First-principles data

crystal & case & functional & remark & ¹⁷O QCC (C_Q) [MHz] \\
\hline
non-crystalline InGaZnO4 formed by cooling at 270 kelvin per picosecond & O atom (bonded to 1 In, 1 Ga and 1 Zn; 2.68 Å from the defect) at an O vacancy holding one H (charge -1; as H on metal; the missing O was bonded to 2 In, 1 Ga and 1 Zn; nearest metals In at 1.9 Å, Ga at 1.9 Å, Zn at 2.0 Å, In at 2.7 Å and Ga at 3.6 Å) & LAK on r²SCAN geometries & such values missed their lab check; a learned potential made the glass; it may ionize in a larger cell; metals trap two of the electrons, and in HSE06 such forms are almost never as stable as charge +1 & 3.70 \\